Simulation summary

| formula | space group | system | method | remark | result | experimental value |
|---|---|---|---|---|---|---|
| half-Heusler ZrIrAs | - | - | PBEsol | - | cell volume per atom 18.8 A^3/atom | - |
| PbBi2O4 | R-3m | - | vdW-DF3-opt2 | - | hole effective mass (harmonic mean over directions) 1.372 m₀ | - |
| CaCd2ZnSe4 | R3m, rhombohedral | - | r2SCAN+D3(BJ) | - | lowest Γ-point phonon frequency excluding acoustic modes (imaginary reported as negative) 14.46 cm^-1; average ε_∞ 5.714; mean long-wavelength refractive index 2.390 | - |
| ordered Sr0.5Ca0.5SnS2 | P2/m, monoclinic | - | HSE06 | - | electron band mass 0.28 m₀ | - |
| V5WN6 | P-62m, hexagonal | - | r2SCAN | - | transverse sound velocity v_t of the polycrystalline aggregate 5.911 km/s; θ_D from elastic constants 939.0 K | - |
| CsRbCdZrO4 | I-4 | - | MACE-MPA-0 (machine-learned potential) | - | bulk modulus K 32 GPa | - |
| Cs3PS3 | R3m, rhombohedral | +1.5% axial strain in the [1-100] direction | r2SCAN | - | lowest Γ-point phonon frequency excluding acoustic modes (imaginary reported as negative) 38.95 cm^-1; average ε_∞ 3.659; mean long-wavelength refractive index 1.913 | - |
| rhombohedral graphite (C) | R-3m, rhombohedral | sheared by +2.25% between the [1-100] and [11-20] axes | r2SCAN+rVV10 | without LO-TO splitting | highest phonon wavenumber at q = 0 (without LO–TO splitting) 1607 cm^-1 | unstrained C (diamond, Fd-3m): highest zone-centre phonon 1332 cm⁻¹ (single crystal, Raman) |